Computed values

At the DD-PBE0 on HSE06 geometries level, a nitrogen–boron divacancy ($\mathrm{V_{N}}$–$\mathrm{V_{B}}$) in c-boron nitride (charge +2, spin 1, about C3v symmetry, nucleus: B with 4 N at 1.52 to 1.58 Å, 1.52 Å from the atom with the most spin, mean of 6 alike) (remark: the sign means little, as η is near 1) shows a nuclear quadrupole coupling constant of ¹¹B of -0.54 MHz.
According to HSE06, an oxygen–boron defect pair ($\mathrm{O_{C}}$–$\mathrm{B_{Si}}$) in 4H-silicon carbide (P6$_3$mc) (4H polytype, charge 0, spin 1/2, on the hexagonal site of C and the quasi-cubic site of Si, about Cs symmetry, nucleus: B with 3 C at 1.65 Å, part of the defect and with the most spin) has a nuclear quadrupole coupling constant of ¹¹B of 2.46 MHz, a quadrupolar asymmetry parameter η$_Q$ of 0.02, a spin-up minus spin-down electron count in the atom's Voronoi cell of 0.272 electrons, a net s-electron spin within the atom's projector augmented-wave sphere of 0.013 electrons and a p-orbital spin population in the atom's PAW sphere of 0.135 electrons.
At the r2SCAN on HSE06 geometries level, a boron–gold defect pair ($\mathrm{B_{Si}}$–$\mathrm{Au_{Si}}$) in silicon (charge +1, spin 1/2, about C3v symmetry, nucleus: B with 3 Si at 2.06 Å and 1 Au at 2.23 Å, part of the defect and with the most spin) (remark: sensitive to the k-mesh) shows a nuclear quadrupole coupling constant of ¹¹B of 0.64 MHz and a spin-up minus spin-down electron count in the atom's Voronoi cell of 0.265 electrons.